formula, functional, result
"B-on-Si defect in atomic layer 4 (site 2, next to 4 Si atoms) of the Si/amorphous Ti0.50Si0.50 junction, sample 10", "r2SCAN (VASP, relaxed)", segregation energy from the bulk -0.3 eV; shift of the electron barrier 0.801 eV; volume added by the dopant -11.4 Å³
"As impurity occupying Si site 7 in layer 2 of an amorphous Ti0.50Si0.50 contact to Si (2 Ti and 4 Si neighbors, wide sample 1)", "r2SCAN (our DFT code, on VASP's structure)", segregation energy from the bulk -0.57 eV; shift of the electron barrier -0.068 eV
"substitutional P at the Ge site with 4 Ti and 2 Si neighbours (site 3) in the amorphous layer of the a-Ti0.33(Si,Ge)0.67/Si0.5Ge0.5 contact (sample 3)", "HSE06 (our DFT code, unrelaxed, k points: 2)", segregation energy from the bulk -1.06 eV; shift of the electron barrier -0.153 eV
"wide sample 3 of the a-Ti0.50(Si,Ge)0.50/Si0.5Ge0.5 interface with the Ge atom at film site 15 replaced by Ga (coordination shell of 6 Ti, 1 Ge and 1 Si)", "HSE06 (VASP, unrelaxed)", segregation energy from the bulk -0.37 eV; shift of the electron barrier 0.025 eV
"B substituting for Ge in plane 3 (site 3, 2 Ge and 2 Si neighbors) at the a-Ti0.50(Si,Ge)0.50/Si0.5Ge0.5 interface, sample 3", "HSE06 (our DFT code, unrelaxed)", segregation energy from the bulk -0.2 eV; shift of the electron barrier 0.509 eV
"Ga_Si at the a-Ti0.50Si0.50/Si contact (sample 9, plane 2, site 4, neighbours: 2 Ti, 4 Si)", "r2SCAN (VASP, relaxed, k points: 4)", segregation energy from the bulk -1.38 eV; shift of the electron barrier 0.082 eV; volume added by the dopant 0.486 Å³
"Al_Si at the a-Ti0.62Si0.38/Si contact (sample 2, plane 1, site 2, neighbours: 3 Ti, 4 Si)", HSE06 + spin-orbit coupling, segregation energy from the bulk -1.94 eV; shift of the electron barrier 0.160 eV
"Sn in a void of the film (site 1, with 1 Ti and 8 Si as neighbours) at a contact of amorphous Ti0.50Si0.50 on Si, sample 1", "r2SCAN (our DFT code, on VASP's structure)", segregation energy from the bulk 0.02 eV; shift of the electron barrier -0.004 eV